{"formula": "PtAg2(10-11) surface", "sg": "P-3m1", "case": "film 6.9 angstroms in thickness", "xc": "DFT (r2SCAN)", "mean nearest-neighbor separation [Å]": 2.746, "distance between the top and bottom atomic planes of the slab [Å]": 6.130, "shortest interatomic distance [Å]": 2.664}
{"formula": "CrPt5(010) surface", "sg": "Cmmm", "case": "film 11.7 angstroms in thickness", "xc": "DFT (r2SCAN)", "mean nearest-neighbor separation [Å]": 2.696, "distance between the top and bottom atomic planes of the slab [Å]": 9.621, "shortest interatomic distance [Å]": 2.660}
{"formula": "ordered In0.2Al0.8P0.4As0.6(100) surface", "sg": "Imm2", "case": "film 8.0 angstroms in thickness", "xc": "hybrid DFT (HSE06)", "mean nearest-neighbor separation [Å]": 2.409, "distance between the top and bottom atomic planes of the slab [Å]": 6.811, "shortest interatomic distance [Å]": 2.331}
{"formula": "WFe5Al4", "sg": "P4/mmm", "case": "(101) surface, 11.3 Å film", "xc": "DFT (r2SCAN)", "mean nearest-neighbor separation [Å]": 2.482, "distance between the top and bottom atomic planes of the slab [Å]": 11.09, "shortest interatomic distance [Å]": 2.419}
{"formula": "ordered Ga0.8Al0.2Sb(100) surface", "sg": "I-4", "case": "film 14.5 angstroms in thickness", "xc": "DFT (PBEsol)", "mean nearest-neighbor separation [Å]": 2.666, "distance between the top and bottom atomic planes of the slab [Å]": 13.38, "shortest interatomic distance [Å]": 2.628}
{"formula": "BaIn(001) surface", "sg": "Cmcm", "case": "film 11.0 angstroms in thickness", "xc": "DFT (r2SCAN)", "mean nearest-neighbor separation [Å]": 3.351, "distance between the top and bottom atomic planes of the slab [Å]": 9.995, "shortest interatomic distance [Å]": 3.012}
{"formula": "BeZnGe2As4(100) surface", "sg": "I-42m", "case": "film 11.1 angstroms in thickness", "xc": "DFT (r2SCAN)", "mean nearest-neighbor separation [Å]": 2.330, "distance between the top and bottom atomic planes of the slab [Å]": 10.16, "shortest interatomic distance [Å]": 2.231}
{"formula": "WIr3Co2", "case": "(110) slab, around 8 Å in thickness, indices relative to the ordered structure's axes, outermost Co exchanged for Cu", "xc": "DFT (PBEsol)", "mean nearest-neighbor separation [Å]": 2.535, "height difference Δz between the highest and lowest atoms [Å]": 6.537, "minimum distance d_min from a substitution site to any atom in the rest of the slab [Å]": 2.480}
{"formula": "CsLi2Sb(100) surface", "sg": "Pmmn", "case": "film 4.8 angstroms in thickness", "xc": "hybrid DFT (HSE06)", "mean nearest-neighbor separation [Å]": 2.904, "distance between the top and bottom atomic planes of the slab [Å]": 3.163, "shortest interatomic distance [Å]": 2.596}
{"formula": "RuIr3Co", "sg": "C2/m", "case": "(100) surface, 9.7 Å film", "xc": "DFT (PBEsol)", "mean nearest-neighbor separation [Å]": 2.537, "distance between the top and bottom atomic planes of the slab [Å]": 8.729, "shortest interatomic distance [Å]": 2.506}
{"formula": "YRuSb2(101) surface", "sg": "P4/nmm", "case": "film 11.8 angstroms in thickness", "xc": "DFT (r2SCAN)", "mean nearest-neighbor separation [Å]": 2.759, "distance between the top and bottom atomic planes of the slab [Å]": 11.37, "shortest interatomic distance [Å]": 2.531}
{"formula": "Pt3Cu4Al", "sg": "R3m", "case": "(11-20) surface, 4.1 Å film", "xc": "DFT (r2SCAN)", "mean nearest-neighbor separation [Å]": 2.470, "distance between the top and bottom atomic planes of the slab [Å]": 3.047, "shortest interatomic distance [Å]": 2.323}
{"formula": "V3Cr4(11-20) surface", "sg": "R3m", "case": "film 4.0 angstroms in thickness", "xc": "DFT (r2SCAN)", "mean nearest-neighbor separation [Å]": 2.280, "distance between the top and bottom atomic planes of the slab [Å]": 2.198, "shortest interatomic distance [Å]": 2.191}
{"formula": "ordered Hf0.5Ti0.5SSe", "sg": "Pm", "case": "2D sheet, 3-layer stack", "xc": "r2SCAN+D3(BJ)", "mean nearest-neighbor separation [Å]": 2.499, "height difference Δz between the highest and lowest atoms [Å]": 14.97, "mean spacing of neighbouring layers [Å]": 5.988}
{"formula": "YPtNi(10-10) surface", "sg": "P-62m", "case": "film 5.9 angstroms in thickness", "xc": "DFT (r2SCAN)", "mean nearest-neighbor separation [Å]": 2.567, "distance between the top and bottom atomic planes of the slab [Å]": 4.465, "shortest interatomic distance [Å]": 2.532}
{"formula": "ordered CdS0.75Te0.25(010) surface", "sg": "Cm", "case": "film 6.4 angstroms in thickness", "xc": "hybrid DFT (HSE06)", "mean nearest-neighbor separation [Å]": 2.526, "distance between the top and bottom atomic planes of the slab [Å]": 5.059, "shortest interatomic distance [Å]": 2.448}
{"formula": "ordered Cs1.5Rb0.5KSb(11-20) surface", "sg": "P3m1", "case": "film 6.1 angstroms in thickness", "xc": "DFT (PBEsol)", "mean nearest-neighbor separation [Å]": 3.576, "distance between the top and bottom atomic planes of the slab [Å]": 3.769, "shortest interatomic distance [Å]": 3.346}
{"formula": "MgRuO4(001) surface", "sg": "P2/c", "case": "film 5.0 angstroms in thickness", "xc": "DFT (r2SCAN)", "mean nearest-neighbor separation [Å]": 1.811, "distance between the top and bottom atomic planes of the slab [Å]": 4.210, "shortest interatomic distance [Å]": 1.736}
{"formula": "Sn2Ge2S3Se5", "sg": "Pm", "case": "sheet, 2 layers", "xc": "HSE06+D3", "mean nearest-neighbor separation [Å]": 2.499, "height difference Δz between the highest and lowest atoms [Å]": 9.349, "mean spacing of neighbouring layers [Å]": 6.282}
{"formula": "PdNiTe", "sg": "Pnma", "case": "(010) surface, 9.4 Å film", "xc": "DFT (r2SCAN)", "mean nearest-neighbor separation [Å]": 2.520, "distance between the top and bottom atomic planes of the slab [Å]": 8.381, "shortest interatomic distance [Å]": 2.429}
{"formula": "Bi2SSe2(001) surface", "sg": "Pnma", "case": "film 5.8 angstroms in thickness", "xc": "hybrid DFT (HSE06)", "mean nearest-neighbor separation [Å]": 2.609, "distance between the top and bottom atomic planes of the slab [Å]": 4.174, "shortest interatomic distance [Å]": 2.515}
{"formula": "TaPd2(001) surface", "sg": "I4/mmm", "case": "film 16.7 angstroms in thickness", "xc": "DFT (r2SCAN)", "mean nearest-neighbor separation [Å]": 2.734, "distance between the top and bottom atomic planes of the slab [Å]": 15.30, "shortest interatomic distance [Å]": 2.729}
{"formula": "Cs2KNiF6(110) surface", "sg": "Fm-3m", "case": "film 6.3 angstroms in thickness", "xc": "DFT (r2SCAN)", "mean nearest-neighbor separation [Å]": 2.143, "distance between the top and bottom atomic planes of the slab [Å]": 5.182, "shortest interatomic distance [Å]": 1.796}
{"formula": "PbB2O3F2", "sg": "P31m", "case": "2D sheet, layer number N = 1", "xc": "r2SCAN+rVV10", "mean nearest-neighbor separation [Å]": 1.514, "height difference Δz between the highest and lowest atoms [Å]": 3.124, "unit-cell edge length a [Å]": 4.595}
{"formula": "Pt2PdCu3(110) surface", "sg": "P4/mmm", "case": "film 7.7 angstroms in thickness", "xc": "DFT (r2SCAN)", "mean nearest-neighbor separation [Å]": 2.591, "distance between the top and bottom atomic planes of the slab [Å]": 5.937, "shortest interatomic distance [Å]": 2.578}
{"formula": "PtAg(010) surface", "sg": "Pmmn", "case": "film 9.4 angstroms in thickness", "xc": "DFT (PBEsol)", "mean nearest-neighbor separation [Å]": 2.733, "distance between the top and bottom atomic planes of the slab [Å]": 7.274, "shortest interatomic distance [Å]": 2.692}
{"formula": "Ta2PdAl3(10-10) surface", "sg": "P63/mmc", "case": "film 13.4 angstroms in thickness", "xc": "DFT (r2SCAN)", "mean nearest-neighbor separation [Å]": 2.607, "distance between the top and bottom atomic planes of the slab [Å]": 12.29, "shortest interatomic distance [Å]": 2.402}
{"formula": "YZnAsO(11-20) surface", "sg": "R-3m", "case": "film 9.8 angstroms in thickness", "xc": "hybrid DFT (HSE06)", "mean nearest-neighbor separation [Å]": 2.317, "distance between the top and bottom atomic planes of the slab [Å]": 8.656, "shortest interatomic distance [Å]": 2.130}
{"formula": "YCuBi2(100) surface", "sg": "P4/nmm", "case": "film 6.7 angstroms in thickness", "xc": "DFT (r2SCAN)", "mean nearest-neighbor separation [Å]": 2.889, "distance between the top and bottom atomic planes of the slab [Å]": 5.124, "shortest interatomic distance [Å]": 2.630}
{"formula": "AgTl3Te2(100) surface", "sg": "P21/c", "case": "film 9.9 angstroms in thickness", "xc": "DFT (PBEsol)", "mean nearest-neighbor separation [Å]": 2.960, "distance between the top and bottom atomic planes of the slab [Å]": 7.315, "shortest interatomic distance [Å]": 2.762}
{"formula": "AgCuAl4(11-20) surface", "sg": "P3m1", "case": "film 7.1 angstroms in thickness", "xc": "DFT (r2SCAN)", "mean nearest-neighbor separation [Å]": 2.635, "distance between the top and bottom atomic planes of the slab [Å]": 5.681, "shortest interatomic distance [Å]": 2.426}
{"formula": "Mg5Rh4Pt(110) surface", "sg": "P4/mmm", "case": "film 4.4 angstroms in thickness", "xc": "DFT (r2SCAN)", "mean nearest-neighbor separation [Å]": 2.633, "distance between the top and bottom atomic planes of the slab [Å]": 3.225, "shortest interatomic distance [Å]": 2.578}